r2SCAN meta-GGA gives Hf₂GaN in R3m, #160 a calculated energy band gap of 0.0 eV.

HSE06 hybrid DFT gives Cs2CuBr3Cl in Immm a calculated energy band gap of 0.3 eV.

HSE06 hybrid DFT gives C₁₀H₉FN₂O₄ in P1̄, #2 a calculated energy band gap of 3.3 eV.

r2SCAN meta-GGA predicts that Sc4Pt2Au in R-3m has a calculated energy band gap of 0.0 eV.

r2SCAN+rVV10 predicts that SrYSe₂ in R3̄m, #166 has a calculated energy band gap of 0.0 eV.

r2SCAN meta-GGA gives Ni₃Au₂Al₂ in R3̄m, #166 a calculated energy band gap of 0.0 eV.

r2SCAN+rVV10 gives AsTe₃ in Cmmm, #65 a calculated energy band gap of 0.0 eV.

HSE06 hybrid DFT predicts that Li₅SbO₄ in P2₁/m, #11 has a calculated energy band gap of 4.1 eV.

HSE06 hybrid DFT gives Ca₂ZnIrO₆ in C2/m, #12 a calculated energy band gap of 1.7 eV.

HSE06 hybrid DFT predicts that Nd₂ZnMnO₆ in C2/m, #12 (remark: 4f levels left out) has a calculated energy band gap of 3.5 eV.

r2SCAN+rVV10 predicts that OsBr₃Cl₂ in P1̄, #2 has a calculated energy band gap of 0.7 eV.

HSE06 hybrid DFT predicts that KCuRuF₆ in C2, #5 has a calculated energy band gap of 2.2 eV.

HSE06 hybrid DFT gives CoRhPd₂As₂ in P4̄m2, #115 a calculated energy band gap of 0.0 eV.

HSE06 hybrid DFT gives K₃CeBr₇ in Cm, #8 a calculated energy band gap of 1.5 eV.

HSE06 hybrid DFT gives SrPd₇Sn₂P₂ in C2/m, #12 a calculated energy band gap of 0.0 eV.

GW (G0W0 from r2SCAN) predicts that PbZrO₃ in Amm2, #38 has a calculated energy band gap of 4.0 eV.

HSE06 hybrid DFT predicts that C₂H₁₄N₆O₆P₂Zn in Fdd2, #43 has a calculated energy band gap of 6.7 eV.

HSE06 hybrid DFT predicts that Rb₂NaTlF₆ in Fm3̄m, #225 has a calculated energy band gap of 5.7 eV.

HSE06 hybrid DFT predicts that Ba₂ThIrO₆ in Fm3̄m, #225 has a calculated energy band gap of 0.7 eV.

HSE06 hybrid DFT gives Na₂Sr₃PaSe₆ in C2/m, #12 a calculated energy band gap of 2.3 eV.

HSE06 hybrid DFT predicts that NiAlW₂O₈ in P1, #1 has a calculated energy band gap of 1.3 eV.

In the lab, TaS3 (orthorhombic, C2221) shows a band gap of 0.11 eV (charge-density-wave (Peierls) gap 2Δ, below the Peierls transition, magnetic susceptibility vs temperature). HSE06 hybrid DFT predicts that TaS₃ in P2₁/m, #11 has a calculated energy band gap of 0.5 eV.

HSE06 hybrid DFT gives Cs₂KNp₃O₁₂ in R3̄m, #166 a calculated energy band gap of 2.8 eV.

HSE06 hybrid DFT gives SrPd5Ge3 in Cmcm a calculated energy band gap of 0.0 eV.